r2SCAN predicts that Fr₂RbH₃ in I4/mmm ((100) in-plane biaxial strain of -3%) has a frequency of the lowest Γ-point optical mode (negative values denote imaginary frequencies) of 20.26 cm-1, a direction-averaged optical dielectric constant of 3.104 and a mean long-wavelength refractive index of 1.762.